First-principles data

At the PBE+D3(BJ) level, hexagonal ordered InSe₀.₅S₀.₅ [P6̄m2] (at 1 GPa) shows a volume of 26.9 Å³ per atom.
At the DFT-LDA level, CdCl2-type cobalt chloride (-0.75% biaxial strain in the (0001) plane) shows a net magnetic moment of 1.00 μB per atom.
According to WC, PdIrCo4Pt2 [P2/m] (remark: doubtful: it includes the strain energy of another functional's geometry) has a formation energy of 0.05 eV per atom.
At the PBE+D3(BJ) level, hexagonal Al1 Ta1 Te4 [P6̄m2] shows a formation energy of -0.18 eV per atom.